α-quartz SiO$_2$ in P3$_2$21, arsenic dopant on a silicon site adjacent to an arsenic dopant on a silicon site, charge state +1, total spin 1/2, approximate point group C1 by r2SCAN on HSE06 geometries (remark: this charge is never the stable one) -> spin population summed over all As atoms 0.37 electrons, spin population summed over all O atoms 0.61 electrons, spin population summed over all Si atoms 0.01 electrons